amorphous SiBCN containing 8 atomic percent hydrogen (modeled as Si<sub>28</sub>B<sub>24</sub>N<sub>54</sub>C<sub>8</sub>H<sub>10</sub>), reaction B-N + HF → B-F + H-N of one molecule with one B-N bond, at one 1.51 Å bond picked as typical, with the attacked B bonded to 2 N and 1 C, and the leaving N to 1 B and 2 Si at angles of 124° and 140° to the bond, before the molecule comes by r2SCAN+rVV10 (remark: the glass is a bond-switching model) => partial charge of the attacked boron from Bader analysis 2.16 e, net Bader charge on the departing N -2.26 e